First-principles data

Task: estimate the r2SCAN+D3(BJ) result for a sheet of NbF4 (space group I4/mmm) (3 layers).
Answer: mean distance to the nearest neighbour 1.936 Å, height between the outermost atoms 11.62 Å and mean spacing of the layers 3.959 Å

Q: What does PBEsol give for the FeCo6Pd(11-20) surface (space group P3m1) (3.8-Å-thick slab)?
A: The mean distance to the nearest neighbour is 2.353 Å, the distance between the film's outermost nuclei is 2.847 Å and the shortest distance between two atoms is 2.222 Å.

Task: estimate the PBEsol result for the TiNiAl6(010) surface (space group C2/m) (5.9-Å-thick slab).
Answer: mean distance to the nearest neighbour 2.566 Å, distance between the film's outermost nuclei 4.482 Å and shortest distance between two atoms 2.386 Å

Q: What does r2SCAN+D3(BJ) give for a sheet of Hf2Zr3Se4Te6 (space group Cm) (1 layer)?
A: The mean distance to the nearest neighbour is 2.760 Å, the height between the outermost atoms is 3.890 Å, the lattice constant a is 3.902 Å and the lattice constant b is 33.83 Å.

Q: What does r2SCAN give for the TiRhCu(110) surface (space group I4mm) (4.4-Å-thick slab)?
A: The mean distance to the nearest neighbour is 2.449 Å, the distance between the film's outermost nuclei is 2.228 Å and the shortest distance between two atoms is 2.395 Å.

Q: What does PBEsol give for the MnFe2CoNi2(110) surface (space group P4/mmm) (3.4-Å-thick slab)?
A: The mean distance to the nearest neighbour is 2.397 Å, the distance between the film's outermost nuclei is 2.075 Å and the shortest distance between two atoms is 2.341 Å.

Task: estimate the r2SCAN result for the YHfSb(001) surface (space group P4/nmm) (8.1-Å-thick slab).
Answer: mean distance to the nearest neighbour 3.047 Å, distance between the film's outermost nuclei 5.187 Å and shortest distance between two atoms 3.030 Å

Q: What does r2SCAN give for the (100) surface of Zr2Co2Sn (space group Cmmm) (3.9 Å film)?
A: The mean distance to the nearest neighbour is 2.463 Å, the distance between the film's outermost nuclei is 1.921 Å and the shortest distance between two atoms is 2.439 Å.

Task: estimate the r2SCAN result for the Ag3Al(100) surface (space group C2/m) (8.0-Å-thick slab).
Answer: mean distance to the nearest neighbour 2.721 Å, distance between the film's outermost nuclei 6.579 Å and shortest distance between two atoms 2.676 Å

Q: What does PBEsol give for the (101) surface of EuRu2As2 (space group I4/mmm) (3.9 Å film)?
A: The mean distance to the nearest neighbour is 2.523 Å, the distance between the film's outermost nuclei is 2.918 Å and the shortest distance between two atoms is 2.358 Å.

Task: estimate the PBEsol result for a film with its surfaces parallel to the (010) planes of Ta2NbAsP2 (~15 Å thick ({10-10} of the parent hexagonal lattice), outermost Ta replaced by Mo).
Answer: mean distance to the nearest neighbour 2.486 Å, height between the outermost atoms 13.26 Å and distance from a replaced site to the nearest atom of the rest of the film 2.355 Å

Q: What does HSE06+D3 give for an ultrathin sheet of HgB2C8N8 (space group P-3m1) (1L nanosheet)?
A: The mean distance to the nearest neighbour is 1.259 Å, the height between the outermost atoms is 10.12 Å and the lattice constant a is 7.834 Å.

Q: What does r2SCAN give for the MgZrPdZn(110) surface (space group F-43m) (18.3-Å-thick slab)?
A: The mean distance to the nearest neighbour is 2.762 Å, the distance between the film's outermost nuclei is 16.20 Å and the shortest distance between two atoms is 2.647 Å.

Task: estimate the r2SCAN result for the ordered Hg0.25Zn0.75S0.25Te0.75(11-20) surface (space group P3m1) (10.6-Å-thick slab).
Answer: mean distance to the nearest neighbour 2.519 Å, distance between the film's outermost nuclei 9.743 Å and shortest distance between two atoms 2.236 Å

Task: estimate the r2SCAN result for the Sc3Ta2NbC6(010) surface (space group C2/m) (9.5-Å-thick slab).
Answer: mean distance to the nearest neighbour 2.122 Å, distance between the film's outermost nuclei 7.952 Å and shortest distance between two atoms 2.034 Å

Task: estimate the PBEsol result for the CaVAs2O8(100) surface (space group C2/m) (12.0-Å-thick slab).
Answer: mean distance to the nearest neighbour 1.747 Å, distance between the film's outermost nuclei 11.69 Å and shortest distance between two atoms 1.584 Å

Task: estimate the r2SCAN result for the Sc3Ga4Ge2(10-10) surface (space group P-62m) (17.8-Å-thick slab).
Answer: mean distance to the nearest neighbour 2.627 Å, distance between the film's outermost nuclei 16.35 Å and shortest distance between two atoms 2.564 Å

Task: estimate the PBEsol result for the Mg5Y(10-10) surface (space group R32) (6.4-Å-thick slab).
Answer: mean distance to the nearest neighbour 3.081 Å, distance between the film's outermost nuclei 6.530 Å and shortest distance between two atoms 2.937 Å

Q: What does PBEsol give for the Co5CuGa4(110) surface (space group P4/mmm) (8.0-Å-thick slab)?
A: The mean distance to the nearest neighbour is 2.404 Å, the distance between the film's outermost nuclei is 6.512 Å and the shortest distance between two atoms is 2.351 Å.

Task: estimate the r2SCAN result for the (010) surface of Rh5Sn (space group C2/m) (3.9 Å film).
Answer: mean distance to the nearest neighbour 2.608 Å, distance between the film's outermost nuclei 2.610 Å and shortest distance between two atoms 2.564 Å

Task: estimate the r2SCAN result for the Co3Zn(11-20) surface (space group P-6m2) (3.8-Å-thick slab).
Answer: mean distance to the nearest neighbour 2.387 Å, distance between the film's outermost nuclei 2.712 Å and shortest distance between two atoms 2.288 Å

Q: What does r2SCAN give for the (100) surface of Ca2Pd2Bi (space group C2/c) (4.9 Å film)?
A: The mean distance to the nearest neighbour is 2.785 Å, the distance between the film's outermost nuclei is 2.985 Å and the shortest distance between two atoms is 2.784 Å.

Q: What does r2SCAN give for the YbNi2P2(100) surface (space group I4/mmm) (9.6-Å-thick slab)?
A: The mean distance to the nearest neighbour is 2.345 Å, the distance between the film's outermost nuclei is 7.855 Å and the shortest distance between two atoms is 2.170 Å.

Q: What does r2SCAN give for the RhSb(001) surface (space group Pnma) (6.3-Å-thick slab)?
A: The mean distance to the nearest neighbour is 2.608 Å, the distance between the film's outermost nuclei is 5.249 Å and the shortest distance between two atoms is 2.578 Å.

Task: estimate the r2SCAN result for the Ba2Pt3Zn6(10-10) surface (space group P-62m) (20.3-Å-thick slab).
Answer: mean distance to the nearest neighbour 2.673 Å, distance between the film's outermost nuclei 18.47 Å and shortest distance between two atoms 2.472 Å

Task: estimate the HSE06 result for the ordered Mg0.5Cd0.5S0.5Se0.5(010) surface (space group Pm) (14.6-Å-thick slab).
Answer: mean distance to the nearest neighbour 2.480 Å, distance between the film's outermost nuclei 12.90 Å and shortest distance between two atoms 2.369 Å

Task: estimate the PBEsol result for a film with its surfaces parallel to the (001) planes of HfAg (thickness ≈ 13 Å, Ti substituted for the outermost Hf).
Answer: mean distance to the nearest neighbour 2.805 Å, height between the outermost atoms 10.74 Å and distance from a replaced site to the nearest atom of the rest of the film 2.746 Å

Q: What does r2SCAN+D3(BJ) give for a sheet of VSe2 (space group R3m) (3 layers)?
A: The mean distance to the nearest neighbour is 2.489 Å, the height between the outermost atoms is 15.87 Å and the mean spacing of the layers is 6.352 Å.

Task: estimate the r2SCAN result for the AgSbS2(100) surface (space group P4mm) (11.0-Å-thick slab).
Answer: mean distance to the nearest neighbour 2.479 Å, distance between the film's outermost nuclei 8.539 Å and shortest distance between two atoms 2.369 Å

Task: estimate the PBEsol result for a (110) film of Ti4IrCu (about 8 Å thick, with Au for the outermost Cu).
Answer: mean distance to the nearest neighbour 2.623 Å, height between the outermost atoms 6.528 Å and distance from a replaced site to the nearest atom of the rest of the film 2.678 Å

Task: estimate the r2SCAN result for the PtTe(101) surface (space group P42/mmc) (10.2-Å-thick slab).
Answer: mean distance to the nearest neighbour 2.552 Å, distance between the film's outermost nuclei 8.317 Å and shortest distance between two atoms 2.494 Å

Q: What does r2SCAN give for the (110) surface of BaScZn2 (space group P4/mmm) (5.0 Å film)?
A: The mean distance to the nearest neighbour is 2.877 Å, the distance between the film's outermost nuclei is 3.400 Å and the shortest distance between two atoms is 2.655 Å.